DFT results

Q: What does DFT-r2SCAN give for Sc4Rh2Pt (space group R-3m)?
A: The 400–700 nm absorption cross section per volume of a sphere in water in the small-particle limit is 20 μm²/μm³ and the 700–1350 nm absorption cross section per volume of a sphere in water in the small-particle limit is 5.1 μm²/μm³.

Task: estimate the DFT-r2SCAN result for MgRh2Zn6 (space group C2/m, monoclinic).
Answer: 400–700 nm absorption cross section per volume of a sphere in water in the small-particle limit 18 μm²/μm³ and 700–1350 nm absorption cross section per volume of a sphere in water in the small-particle limit 4.9 μm²/μm³

Task: estimate the DFT-r2SCAN result for Hf3MnZr2 (space group Cmmm, orthorhombic).
Answer: 400–700 nm absorption cross section per volume of a sphere in water in the small-particle limit 12 μm²/μm³ and 700–1350 nm absorption cross section per volume of a sphere in water in the small-particle limit 4.5 μm²/μm³

Task: estimate the DFT-r2SCAN result for BaCaPt2Zn2 (space group P-3m1).
Answer: 400–700 nm absorption cross section per volume of a sphere in water in the small-particle limit 20 μm²/μm³ and 700–1350 nm absorption cross section per volume of a sphere in water in the small-particle limit 7.4 μm²/μm³